DFT results

According to r2SCAN+D3(BJ), CuNb3O8 (C2/c) has a hole mass (harmonic mean over directions) of 2.610 m_e.
At the PBEsol+D3 level, PbHg2ZnTe4 (Pmm2) shows a hole mass (harmonic mean over directions) of 0.648 m_e.
According to r2SCAN, ordered Zr0.25Ti0.75S2 (P1) has a hole mass (harmonic mean over directions) of 0.399 m_e, a highest zone-centre vibration of the computed cell of 407.2 cm⁻¹ and an energy of mixing from TiS2 and ZrS2 in the P21/c structure of 14.19 meV/atom.
According to HLE17, ordered Mg0.5Hg0.5O (C2/c) has a hole mass (harmonic mean over directions) of 1.413 m_e.
At the r2SCAN+SOC level, Hg3AsClI2 (Pm) shows a hole mass (harmonic mean over directions) of 0.154 m_e.
At the LDA level, Mg2CdZn3Te6 (P3m1) shows a hole mass (harmonic mean over directions) of 0.293 m_e.
At the r2SCAN level, ScInPbCl6 (P312) shows a hole mass (harmonic mean over directions) of 1.666 m_e.
At the TASK level, Mg3Cd3S5Se (P3m1) shows a hole mass (harmonic mean over directions) of 0.704 m_e.